{"formula": "rhombohedral Cs3Rb3BaI8", "sg": "R-3m", "xc": "r²SCAN+rVV10", "⟨V_Bader⟩(Cs) [Å³]": 41.7, "⟨V_Bader⟩(Rb) [Å³]": 31.0, "⟨V_Bader⟩(Ba) [Å³]": 29.6, "⟨V_Bader⟩(I) [Å³]": 62.2}
{"formula": "orthorhombic GdPdIn2", "sg": "Cmcm", "xc": "DFT-r2SCAN", "⟨V_Bader⟩(Gd) [Å³]": 19.4, "⟨V_Bader⟩(Pd) [Å³]": 23.0, "⟨V_Bader⟩(In) [Å³]": 23.4}
{"formula": "monoclinic Sr5Sn4", "sg": "C2/m", "xc": "DFT-r2SCAN", "⟨V_Bader⟩(Sr) [Å³]": 23.5, "⟨V_Bader⟩(Sn) [Å³]": 51.6}
{"formula": "monoclinic Sr2CuTaO6", "sg": "C2/m", "xc": "DFT-r2SCAN", "⟨V_Bader⟩(Sr) [Å³]": 16.0, "⟨V_Bader⟩(Cu) [Å³]": 8.6, "⟨V_Bader⟩(Ta) [Å³]": 8.9, "⟨V_Bader⟩(O) [Å³]": 13.0}
{"formula": "tetragonal Pd7GaTe2", "sg": "I4/mmm", "xc": "DFT-r2SCAN", "⟨V_Bader⟩(Pd) [Å³]": 17.3, "⟨V_Bader⟩(Ga) [Å³]": 12.1, "⟨V_Bader⟩(Te) [Å³]": 21.9}
{"formula": "monoclinic Rb3KZn2Sn2", "sg": "Pm", "xc": "DFT-r2SCAN", "⟨V_Bader⟩(Rb) [Å³]": 33.6, "⟨V_Bader⟩(K) [Å³]": 27.0, "⟨V_Bader⟩(Zn) [Å³]": 33.6, "⟨V_Bader⟩(Sn) [Å³]": 56.6}
{"formula": "monoclinic Mg3In2I8", "sg": "C2/m", "xc": "r²SCAN+rVV10", "⟨V_Bader⟩(Mg) [Å³]": 6.6, "⟨V_Bader⟩(In) [Å³]": 33.2, "⟨V_Bader⟩(I) [Å³]": 49.6}
{"formula": "tetragonal Y2Pd4Pt2B", "sg": "I4/mmm", "xc": "DFT-r2SCAN", "⟨V_Bader⟩(Y) [Å³]": 13.3, "⟨V_Bader⟩(Pd) [Å³]": 17.8, "⟨V_Bader⟩(Pt) [Å³]": 20.9, "⟨V_Bader⟩(B) [Å³]": 6.2}
{"formula": "BiSb3Te6", "sg": "Cm", "xc": "r²SCAN+rVV10", "⟨V_Bader⟩(Bi) [Å³]": 26.9, "⟨V_Bader⟩(Sb) [Å³]": 25.9, "⟨V_Bader⟩(Te) [Å³]": 38.2}
{"formula": "orthorhombic Ni2Pd4As3", "sg": "Amm2", "xc": "DFT-r2SCAN", "⟨V_Bader⟩(Ni) [Å³]": 11.0, "⟨V_Bader⟩(Pd) [Å³]": 15.7, "⟨V_Bader⟩(As) [Å³]": 15.0}
{"formula": "orthorhombic La3Zn2Ga3", "sg": "Cmcm", "xc": "DFT-r2SCAN", "⟨V_Bader⟩(La) [Å³]": 24.8, "⟨V_Bader⟩(Zn) [Å³]": 20.2, "⟨V_Bader⟩(Ga) [Å³]": 25.2}
{"formula": "LaPuH2Cl4", "sg": "P-6m2", "xc": "r²SCAN+rVV10", "⟨V_Bader⟩(La) [Å³]": 19.2, "⟨V_Bader⟩(Pu) [Å³]": 19.3, "⟨V_Bader⟩(H) [Å³]": 7.6, "⟨V_Bader⟩(Cl) [Å³]": 30.0}